First-principles data

PtLa2Si6 (space group Amm2), -1.6% (001) biaxial strain
functional: DFT (PBEsol)
average DOS within approximately ±0.2 eV of the Fermi level: 0.356 states/eV per atom
strain energy: 5.773 meV per atom
average in-plane stress (σxx + σyy)/2 (tensile > 0): -2.939 GPa

Mn4N (space group Pm-3m)
functional: vdW-DF-C09
average DOS within approximately ±0.2 eV of the Fermi level: 0.976 states/eV per atom
spin polarization around the Fermi energy: 59.28 %
largest on-site spin moment: 2.888 μ_B
experiment: ordered moment 0.9 μB (for Mn, face-centre Mn site, antiparallel to corner Mn)